corundum (Al2O3), substitutional Fe on the Al site, lowest formation energy configuration for each q; DFT (r2SCAN) (remark: not checked against measurements); charge-state -1 relaxation volume, Fermi level pinned to the valence band edge: 6.6 Å^3; relaxation volume of the defect with charge -1, electron chemical potential at the CBM: -1.3 Å^3
oxygen interstitial defect in a-In-Ga-O, In/Ga = 3/1, at a site where it rests at charge 0 as a peroxide ion, with O bonded to In at 2.18 Å, In at 2.20 Å, In at 2.37 Å, and O bonded to Ga at 2.14 Å, In at 2.19 Å; hybrid DFT (HSE06) (remark: a learned potential made the glass; not checked against measurements, and a related check on crystals missed; a single hole may be bound too weakly; one site in one model); effective electron correlation energy (U): -1.56 eV
one Ga atom on an ideal, vacancy-free GaS ML membrane (freestanding), in its adsorbed configuration; r2SCAN+rVV10 (remark: this method missed its lab check); vertical distance from the sheet midplane: 4.25 Å
gaseous IrI(CO), name: carbonyliodoiridium; ωB97M-V//ωB97X-D3(BJ) (remark: a ground state's spin is unsure); E(singlet) − E(triplet): 0.16 eV
clean ruthenium (0001) surface, reaction Ru(chd)(CO)3 → C9H7O3Ru* + H* (by C-H scission; Ru(chd)(CO)3 = tricarbonyl(1,3-cyclohexadiene)ruthenium) at a full inhibitor layer of trimethoxy(propyl)silane (bound by Si(nPr)(OMe)3 → SiC6H15O3* + ½ H2; 1.9 per nm²), lateral cell area: 1.57 nm²; optB88-vdW//r2SCAN+rVV10 (remark: not checked against measurements; an unconfirmed saddle; the inhibitors move aside, over an unknown barrier); ΔE‡ relative to the separated reactants: 0.89 eV; activation energy from the adsorbed state: 1.72 eV; inhibitor-induced shift in transition-state energy (inhibited minus uninhibited surface, each at its best site): 3.02 eV
beta-Ga2O3 (C2/m), interstitial Fe, charge +1, 3 unpaired electrons, no free-carrier scattering, 1e20 defects/cm³, averaged over directions; PBEsol (partly with r2SCAN force constants) + T-matrix and Boltzmann transport (remark: the same calculation in r2SCAN missed its lab check on dopants that give free carriers; the defect's scattering is probably a little low; leaves out scattering by the defect's spin or reorientation; probably a little high, from the phonon mesh; rough, as an atom is too loosely held to be harmonic); κL reduction at 300 K: 25 %; 300 K thermal resistivity rise due to defects: 19 m K/kW
Si2N2O (Cmc21), Ti on Si's site, charge -1, spin 1/2, about C1 symmetry, nucleus: N with 2 Si at 1.67 Å and 1 Ti at 1.97 Å, 1.97 Å from the atom with the most spin; hybrid DFT (HSE06); a_iso(¹⁴N): -5.27 MHz; axial part b of the ¹⁴N hyperfine interaction (A∥ = a_iso + 2b): 0.89 MHz; quadrupolar coupling constant CQ for nitrogen-14: 1.11 MHz; asymmetry parameter of the electric-field-gradient (EFG) tensor: 0.13; integrated spin magnetization in the atom's Voronoi volume: 0.024 electrons; s-orbital spin population in the atom's PAW sphere: -0.002 electrons
clean molybdenum (110) surface, reaction Mo(NtBu)2(NMe2)2 → Mo(NtBu)(NMe2)2* + NtBu* (Mo(NtBu)2(NMe2)2 = bis(tert-butylimido)bis(dimethylamido)molybdenum), lateral cell area: 1.54 nm²; RPBE//r2SCAN+rVV10 (remark: r2SCAN+rVV10 missed its lab check on barriers); activation energy from the adsorbed state: 0.22 eV; ΔE‡ relative to the separated reactants: -0.18 eV
fragmentation of gaseous Ir(OAc) into Ir⁻ and OAc upon electron attachment; ωB97M-V//ωB97X-D3(BJ) (remark: not checked against measurements; a ground state's spin is unsure); thermochemical threshold at 0 K: 1.88 eV
orthorhombic O3PbZr, substitutional Au on the Zr site; hybrid DFT (HSE06); most positive stable charge: 1 e; lower limit of the stable charge states: -3 e
non-crystalline SiCN hydrogenated to 39 at.% H (cell formula Si36N22C28H54), reaction Si-H + NH3 → Si-NH2 + H2 of one molecule with one Si-H bond, at one 1.49 Å bond picked as typical, with the attacked Si bonded to 2 H and 2 C, and the leaving H to 1 Si, with the molecule beside it, before it reacts; r2SCAN+rVV10 (remark: the glass is a bond-switching model); Si–H distance (attacked atom to leaving atom): 1.50 Å; Si(attacked)–N(molecule) distance: 4.94 Å; interatomic distance between the reacting molecule's N and the migrating H: 1.02 Å; distance between the leaving H and the transferred H: 4.40 Å
reaction 2 CoCp(CO)2(g) + 9 AlH3(N(CH3)3)(g) → Co2Al9(s) + 2 CpH(g) + 9 N(CH3)3(g) + 4 CO(g) + 25/2 H2(g); ωB97M-V with measured sublimation enthalpies and rev-vdW-DF2's formation energy of the solid (remark: this method missed its lab check); enthalpy change of the reaction at 298 K: -2.32 eV
a Si vacancy near the interface of SiO2 on Si(001) (model 3), 0.6 Å into the Si from interface 2, at a site bonded to 2 O + 2 Si; hybrid DFT (HSE06) (remark: one site in one model; one charge is only metastable; includes a wider rearrangement of the stack; not converged with the cell's size; this method missed its lab check); 0/-1 trap level above the valence band edge of amorphous SiO2: 5.98 eV; E_CBM(a-SiO2) − ε(0/-1): 1.49 eV; Fermi energy relative to the Si VBM at which charge states 0 and -2 are equally stable: 1.44 eV; (0/-2) charge transition level below the CBM of Si: -0.32 eV; 0/-2 trap level above the valence band edge of amorphous SiO2: 5.59 eV; E_CBM(a-SiO2) − ε(0/-2): 1.88 eV
Si(100)-(2×1) fully terminated by H–Si–Si–NH2 dimers, all oriented the same way along the row, reaction N-H* + AlMe3 → N-AlMe2* + CH4 (first ligand exchange), periodic cell with a 1.18 nm² cross section; HSE06-D3(BJ)//r2SCAN+rVV10 with a ωB97M-V cluster correction (remark: not checked against measurements); energy change on reactant adsorption (adsorbed minus separated): -1.39 eV; reaction energy with reactants and products at infinite separation: -1.31 eV; reaction energy from isolated reactants to adsorbed products (before desorption): -1.52 eV; energy cost of releasing the product molecule from the surface into the gas phase: 0.21 eV
3C-CSi (F-43m), substitutional Sn on the Si site, 1 × 10²⁰ neutral defects per cubic centimeter; PBEsol (partly with r2SCAN force constants) + T-matrix and Boltzmann transport (remark: the same calculation in r2SCAN missed its lab check; may not be converged in the phonon mesh; from a small supercell, whose images affect the defect strongly); lattice contribution to thermal conductivity at 300 K including boundary scattering with Lb = 20 nm: 30.5 W/m-K; lattice contribution to thermal conductivity at 300 K including boundary scattering with Lb = 100 nm: 67.2 W/m-K; lattice contribution to thermal conductivity at 300 K including boundary scattering with Lb = 1000 nm: 106 W/m-K
amorphous SiO2 with 4.1 Si-CH3 groups/nm², C atom (in a molecule with no bond to the surface; bonded to H and 2 C; one of 5 alike) of intact adsorbed PhSH, surface coverage 0.69 nm⁻²; HSE06 ΔSCF on r2SCAN+rVV10 geometries (remark: not checked against measurements; one small patch, and a learned potential made the glass); core-level C 1s binding-energy shift (relative to C bonded to H and 2 C in gaseous PhSH, 1.39 and 1.40 Å from its heavy neighbours): -1.15 eV
ZrOsSi (Pnma), r2SCAN structure, axes b < a < c; PBEsol + Boltzmann transport with a constant mean free path (remark: the same calculation in r2SCAN missed its lab check; it has a gap, or nearly one, in some functional, so may be no metal; a component's sign depends on the scattering that is assumed); weak-field ordinary Hall coefficient at 295 K with the magnetic field along the a axis: 39.7 ×10⁻¹⁰ m³/C; ordinary Hall coefficient R0 at 295 K in a weak field parallel to b (negative for electron-like carriers): 21.9 ×10⁻¹⁰ m³/C; normal Hall coefficient at 295 K in a weak magnetic field parallel to c (negative for n-type conduction): -4.30 ×10⁻¹⁰ m³/C; direction-averaged ordinary low-field Hall coefficient RH at 295 K (negative for electrons): 19.1 ×10⁻¹⁰ m³/C
pristine TiN(100), reaction SiH3(nBu) → C4H11Si* + H* (by C-H scission, with the H going to the surface's N; SiH3(nBu) = butylsilane), lateral cell area: 1.16 nm²; rev-vdW-DF2//r2SCAN+rVV10 (remark: r2SCAN+rVV10 missed its lab check on barriers); activation energy from the adsorbed state: 1.48 eV; ΔE‡ relative to the separated reactants: 0.56 eV
a regular O atom near the interface of amorphous HfO2 on amorphous InGaZnO4, 1.4 Å into the amorphous InGaZnO4 from interface 1, total charge +1, reaction: O-H → H on another O, sought towards the channel's middle; HISS + transition-state theory with a kT/h prefactor (remark: one path at one site in one model; not checked against measurements); log₁₀ of the forward reaction rate (s⁻¹) including zero-point energy at 125 °C: 7.7; log₁₀ of the forward reaction rate (s⁻¹) including zero-point energy at 400 °C: 10.1
Cl⁻ formation from gaseous TiCl2(OH)2 by electron-induced ion-pair dissociation, leaving TiCl(OH)2⁺; ωB97M-V//ωB97X-D3(BJ) (remark: not checked against measurements); thermochemical threshold at 0 K: 8.38 eV
AlLa3 (Pm-3m), structure optimized with r2SCAN; LAK + Boltzmann transport with a constant mean free path (remark: the same calculation in r2SCAN missed its lab check; the lattice has imaginary phonons at 295 K in one or more functionals); 295 K ordinary Hall coeff. (low field, − for electrons, + for holes): -1.07 ×10⁻¹⁰ m³/C
oxygen interstitial defect in a-Ga-Zn-O, Ga/Zn = 1/2, site whose relaxed q = 0 state is a peroxy group, bonds in Å: first O to Ga 1.89 and Zn 1.98, second O to Zn 1.96 and 1.98; DD-PBE0 (remark: a learned potential made the glass; not checked against measurements, and a related check on crystals missed; a single hole may be bound too weakly; one site in one model); Ec − ε(-/0): 1.65 eV; Ec − ε(2-/-): 1.99 eV; ε(-/0) − Ev: 2.49 eV; ε(2-/-) − Ev: 2.15 eV
the reaction TaF5(g) + 5 AlI3(g) → Ta(s) + 5 AlFI2(g) + 5/2 I2(g); optB88-vdW//rev-vdW-DF2 (remark: this method missed its lab check, putting depositions too far uphill); reaction energy without zero-point or thermal corrections: 3.83 eV; Gibbs free energy of reaction at 200 °C and 1 bar partial pressure of each gas: 2.70 eV; Gibbs free energy of reaction at 300 °C and 1 bar partial pressure of each gas: 2.47 eV; Gibbs free energy of reaction at 400 °C and 1 bar partial pressure of each gas: 2.25 eV
hydrogen interstitial defect in a-In-Zn-O, In/Zn = 1/3, N = 153 atoms, sample 6; HISS (remark: a learned potential made the glass; the activation energy is too high, to judge by measurements; the highest saddle's energy is only estimated); percolation threshold energy for long-range hopping above the most stable site, charge state +1: 1.47 eV